[DFT (r2SCAN)] Ta2AuAg [Pmmm] (remark: doubtful: it includes the strain energy of another functional's geometry): ΔHf = 0.18 eV per atom
[DFT-PBE] Cu3SbSe4 [I-42m], +1% biaxial strain in the (001) plane: DOS near EF (about ±0.2 eV) = 0.445 states/eV per atom, strain-induced change in total energy = 0.801 meV per atom, mean in-plane normal stress in the tension-positive convention = 0.512 GPa